First-principles data

With GGA-PBEsol, we obtain for InGa4N5 [R3m] (+1.5% biaxial strain in the (0001) plane) a mean atomic volume of 12.6 A^3/atom.